Calculated properties

Compound  Space group  Case  Theory  Surface energy [J/m2]
tetragonal CaAuZn3  I4mm, tetragonal  (100)-oriented surface, film thickness 8.1 Å  DFT-PBEsol  0.97